Computed values

Formula & Space group & Theory & Result \\
\hline
monoclinic Co-Cu-Pt compound Co$_2$Cu$_3$Pt$_3$ & Pm, monoclinic & EAM (force field) & lowest optical phonon at the zone centre (negative if imaginary) 73.32 cm⁻¹ \\
monoclinic CsTiSe$_2$ (cesium titanium selenide) & C2/c, monoclinic & PET-OMat-S (machine-learned potential) & lowest optical phonon at the zone centre (negative if imaginary) 25.89 cm⁻¹ \\
ZrPo & P63/mmc & DFT-r2SCAN & lowest optical phonon at the zone centre (negative if imaginary) 75.97 cm⁻¹ \\
tetragonal Ti-Bi compound Ti$_7$Bi & I4/mmm, tetragonal & MACE-MPA-0 (machine-learned potential) & lowest optical phonon at the zone centre (negative if imaginary) 89.64 cm⁻¹ \\
tetragonal Ir-Co compound Ir$_8$Co & I4/mmm, tetragonal & DFT-HSE06 & lowest optical phonon at the zone centre (negative if imaginary) 102.0 cm⁻¹ \\
Cs2UO4 & I4/mmm & r²SCAN+D4 & lowest optical phonon at the zone centre (negative if imaginary) 68.24 cm⁻¹; mean electronic relative permittivity 3.828; long-wavelength refractive index (mean over directions) 1.956; birefringence (extraordinary less ordinary index) -0.199 \\
Ga2Al2PSb3 & C2 & MACE-MPA-0 (machine-learned potential) & lowest optical phonon at the zone centre (negative if imaginary) 68.46 cm⁻¹ \\
tetragonal Mg$_2$ZrTiO$_6$ (magnesium zirconium titanium oxide) & P4/mmm, tetragonal & rigid-ion Morse (force field) & lowest optical phonon at the zone centre (negative if imaginary) -187.3 cm⁻¹ \\